hybrid DFT (HSE06) predicts that TaNbBi2O10 (Amm2) has a formation energy of -1.6 eV/atom.
HSE06+D3(BJ) gives rhombohedral GeBiTe3 (#148) an elastic constant C13 of 19.56 GPa, an elastic constant C33 of 39.84 GPa, an elastic constant C44 of 23.41 GPa and a Poisson's ratio (Hill average) of 0.244.
SevenNet-l3i5 (machine-learned potential) gives trigonal Pb5HgS6 (lead mercury sulfide) (#164) a volume of 26 Å³/atom.
DFT (PBEsol) predicts that orthorhombic Gd2MnFe2 intermetallic (#71) has a volume of 17 Å³/atom.
PBEsol+DMFT predicts that LaNiAl (P4/nmm) has a calculated band gap of 0.0 eV. In the lab, LaNiAl (phase not stated) shows a band gap of 0 eV (a metal, no gap).
MACE-MPA-0 (machine-learned potential) predicts that tetragonal SrCd2PtPb intermetallic (#107) (cell parameters taken from SrMg2PtPb) (remark: doubtful: it relaxed to a cell whose proportions differ from the given one's by over 8%) has a lowest optical phonon at the zone centre (negative if imaginary) of 49.79 cm⁻¹.
PET-OMat-S (machine-learned potential) predicts that spinel CdIn2O4 (uniaxial [001] strain of -1%) has an energy relative to the unstrained cell of 0.390 meV/atom and a uniaxial stress, positive in tension of -0.827 GPa.
PBEsol+SOC gives hexagonal MgTiAu2Si2 (magnesium titanium gold silicide) (#187) a density of states within about 0.2 eV of the Fermi level of 0.428 states/eV per atom, a largest spin moment on one atom of 0.165 μB and a largest orbital moment on one atom, in size of 0.007 μB.
r2SCAN+rVV10 predicts that tetragonal LaCr2Si2C (#123) (uniaxial [001] strain of +0.5%) has a volume of 14 Å³/atom.
r2SCAN50 predicts that TlSbF6 (C2/m) has a calculated band gap of 8.1 eV.
HISS predicts that monoclinic La2Ti2GeO9 (#12) has a volume of 13 Å³/atom.
DFT (PBEsol) predicts that Li2MgTiSe4 (P2/m) (on the lattice of Li2MgZrSe4) (remark: doubtful: the gap is so narrow that the bands may be crossed or inverted) has a calculated smallest direct gap of 0.097 eV.
MACE-MPA-0 (machine-learned potential) gives LaHgS2 (Pmma) a formation energy of -1.1 eV/atom.
DFT (r2SCAN) gives hexagonal Zr3PtNi2Zn3 intermetallic (#189) (remark: without LO-TO splitting) a highest zone-center phonon of 232 cm-1.
hybrid DFT (HSE06) predicts that Zr2AuZn (P4/mmm) has a bulk modulus of 117 GPa.
PBE0 gives monoclinic CdHgZn2Te2Se2 (#3) a calculated band gap of 1.7 eV.